Calculated properties

Crystal & Space group & Functional & Remark & Orientationally averaged effective hole mass (harmonic average) [m_0] \\
\hline
Zn$_3$CdO$_4$ & R$\bar{3}$m & HLE16 & doubtful & 1.268 \\